| Crystal | Symmetry | Theory | Result |
|---|---|---|---|
| Ba4SnAs4 | P42/nmc | r²SCAN+rVV10 and r²SCAN | strongest infrared line 108 cm-1; strongest infrared line's intensity 759 km/mol; total infrared intensity 2393 km/mol; highest polar longitudinal frequency 224 cm-1 |
| ThCr2Si2-type SmIr2Si2 | - | r²SCAN | mean on site force constant (Sm) 117 N/m; mean on site force constant (Ir) 270 N/m; mean on site force constant (Si) 209 N/m |